DFT results

In3ZnPt4Mg4 (space group P-43m, No. 215) by DFT-HSE06 (remark: doubtful) => ΔH_mix relative to MgPtIn (F-43m) and MgPtZn (F-43m) 11.22 meV per atom